At the r²SCAN on HSE06 geometries level, B on Si's site next to a vacancy of N in beta-Si3N4 in P63/m (charge -1, spin 1/2, on the N site with 3 Si at a mean 1.73 Å, about Cs symmetry, nucleus: N with 3 Si at 1.73 to 1.74 Å, 4.49 Å from the atom with the most spin, mean of 2 alike) (remark: this charge is never the stable one; in a test radical the isotropic part was over 25% off the all-electron value) shows a ¹⁴N isotropic hyperfine coupling constant of 3.54 MHz and a nitrogen-14 anisotropic hyperfine parameter (A∥ − a)/2 of 0.20 MHz.

At the DD-r²SCAN level, a monovacancy in germanium (net spin 0 μB at charge 0 and 1 μB at charge -1) (remark: the spin is unsure; depends on the cell's size; such values missed their lab check) shows a PL band width W(0 K) for hole capture by the -1 state of 0.03 eV.

According to PBE0-D3(BJ)//ωB97X-D3(BJ), the gas-phase dissociative ionization e⁻ + ScMe3 → ScMe2 + CH3⁺ + 2 e⁻ (remark: not checked against measurements) has a minimum energy thermochemically required for the reaction at 0 K of 12.79 eV.

At the HSE06 on r²SCAN geometries level, an O atom (neighbours Ga at 1.86 Å (which has 5 O), Zn at 1.96 Å (4 O), In at 2.02 Å (5 O); 2.5 Å from the defect) at interstitial H (charge -1; as H on metal; nearest metals Zn at 1.7 Å, Zn at 1.7 Å, In at 2.7 Å, In at 3.2 Å and Zn at 3.4 Å) in amorphous In-Ga-Zn oxide (In:Ga:Zn = 2:1:2) (remark: such values missed their lab check; a learned potential made the glass; usually not the lowest form at this charge) shows a ¹⁷O NMR quadrupolar coupling parameter C_Q of 3.74 MHz and an EFG asymmetry parameter η of 0.20.

According to rev-vdW-DF2, I adatom on Ru(0001) already carrying 7.9 Cl atoms/nm² (1.02 nm² cell) has a d(I_ads–Ru_surf), shortest of 2.61 Å.

According to rev-vdW-DF2, MoOCl2 adsorbed on Mo(110) precovered with 6.2 O per nm² (1.12 nm² cell) (remark: the layer rearranges into a higher form than its reference, and a lower one may exist; an adsorbed state may be short-lived) has a minimum Mo-Mo bond length between adsorbate and surface of 2.43 Å, a d(Cl_ads–Mo_surf), shortest of 2.53 Å, a d(O_ads–Mo_surf), shortest of 2.11 Å, a longest Mo–Cl bond in the adsorbed species of 2.73 Å and a length of the Mo–O bond in the adsorbed state of 1.92 Å.

According to r2SCAN, bulk SiGe (F-43m) in which P substitutes for 6.25% of the Ge (N_P = 1.5×10²¹ cm⁻³) (ordered alloy, periodic array of neutral dopants, at the undoped r2SCAN lattice, no spin-orbit coupling) (remark: the same calculation in HSE06 missed its lab check) has a rigid-band conductivity effective mass of the pure host at the same free-electron density of 0.393 m_0 and a ħω_p (unscreened, undoped host in the RBA, equal electron density) of 2.27 eV.

According to one-shot HSE06 on r²SCAN+rVV10 orbitals and geometries, an m-HfO2 (-111) slab in vacuum (P21/c, 6 cation layers) (bare, doped with 1 Ce for Hf per 44 Å² cell, dopants in the second cation layer) (remark: the same calculation in r2SCAN+rVV10 missed its lab check) has a segregation energy from the film's middle (negative if favorable) of -0.043 eV per Ce.

According to binary-encounter-Bethe (BEB) theory on Hartree-Fock orbitals with an ωB97M-V threshold, gaseous V(NEtMe)4 (name: tetrakis(ethylmethylamido)vanadium) (remark: not checked against measurements; Hartree-Fock's electronic state may differ from DFT's) has an electron-impact total ionization cross section (TICS) at 8 eV of 0.325 Å², an electron-impact total ionization cross section (TICS) at 10 eV of 1.08 Å², an electron-impact total ionization cross section (TICS) at 12 eV of 2.25 Å², an electron-impact total ionization cross section (TICS) at 15 eV of 5.55 Å², an electron-impact total ionization cross section (TICS) at 20 eV of 14.8 Å² and an electron-impact total ionization cross section (TICS) at 30 eV of 29.1 Å².

At the B2GP-PLYP-D3(BJ)//ωB97X-D3(BJ) level, the gas-phase dissociation AlH(NMe3) → Al(NMe3) + H (remark: not checked against measurements) shows a dissociation energy at 0 K of 3.04 eV.

At the r²SCAN with HSE06 band edges + a hydrogenic model with r²SCAN's band mass level, an interstitial Zn atom in tungstia in P21/c, monoclinic (in the growth that favours it most, with chemical potentials relative to the elements of -1.3 eV for Zn) (remark: a lower state may be missing; not checked against measurements) shows a defect formation energy of the +1 charge state for E_F at the valence band edge of -1.71 eV and a defect formation energy of the 0 charge state for E_F at the valence band edge of 1.38 eV.

According to LAK on r²SCAN geometries, a Ga atom (bonded to 4 O; 3.27 Å from the defect) at an O vacancy holding one H (charge +1; as H on metal; the missing O was bonded to 3 In and 1 Ga; nearest metals In at 2.1 Å, In at 2.2 Å, Ga at 2.3 Å, In at 2.3 Å and Ga at 3.3 Å) in InGaZnO4 (amorphous) (remark: such values missed their lab check; a learned potential made the glass; the sign means little, as η is near 1) has a quadrupole interaction constant C_Q of the ⁷¹Ga nucleus of -13.5 MHz.